Compound, Symmetry, System, experimental value, Theory, Result
LaB6, Pm-3m, -, "formation enthalpy = -400.4 kJ/mol (298 K, solution calorimetry in Pt)", DFT (PBEsol), formation energy -0.56 eV per atom
wurtzite MgSe, -, -, -, DFT (PBEsol), static dielectric constant 7.3
hafnium tantalum carbide HfTa3C4, "C2/m, #12", -, -, r2SCAN meta-GGA, shortest distance from Ta to its first shell of neighbours 2.226 Å; longest distance from Ta to its first shell of neighbours 2.254 Å
Li2NiAs2, Cmcm, -, -, PET-OMat-S (machine-learned potential), formation energy -0.46 eV per atom
Hf2W2N5, C2/m, +1.5% biaxial strain in the (001) plane, -, DFT-LDA, longest distance from N to its first shell of neighbours 2.237 Å; strain normal to the (001) plane -1.095 %
SiC, "Amm2, #38", ε_biax = +3% in the (001) plane, "unstrained SiC (2H, P63mc): band gap = 3.2 eV", DFT (PBEsol), theoretical band gap 0.21 eV
lead hafnium titanium oxide Pb2HfTiO6, "Amm2, #38", -, -, DFT (PBEsol), volume 13.3 Å³ per atom
GaAl3, Cmmm, -, -, WC, formation energy 0.01 eV per atom
yttrium cobalt boride YCo12B6, "R-3m, #166", -, -, DFT (PBE), formation energy -0.35 eV per atom
Fe-Pt-Ni compound Fe6PtNi, "P4/mmm, #123", -, -, DFT (PBEsol), net magnetic moment 2.12 μB per atom
ScAlO3, R-3c, -, -, PBE0, theoretical smallest direct gap 6.548 eV
Si8CGe7, C2, +1.5% biaxial strain in the (001) plane, -, DFT (PBEsol), theoretical band gap 0.16 eV